Computed values

[one-shot HSE06 on r2SCAN+rVV10 orbitals and geometries] a free-standing (100) film of 6 cation layers cut from non-polar orthorhombic (Pbcn) HfO2, indexed on a 4.9 × 5.7 × 5.2 Å cell, at -1.5% biaxial strain, bare (remark: this method missed its lab check; the k-mesh can miss a band edge): ionization energy from the bulk VBM averaged over both surfaces = 8.77 eV
[r2SCAN ΔSCF on r2SCAN+rVV10 geometries] Si(100)(2×1) with 0.5 ML NH2 and 0.5 ML H paired on each dimer, with NH2 confined to one side of the row, surface N atom (bonded to 2 H and Si, and to Si of the adsorbate; donating an H bond to N; 0.1 Å below the adsorbate-free surface's top heavy atom) beside intact adsorbed SiHCl3, coverage 0.85 per nm² (remark: its lab check passed, but had no case like this): EB(N 1s) (adsorbate-free surface E_vac = 0, calibrated to one experimental line) = 403.31 eV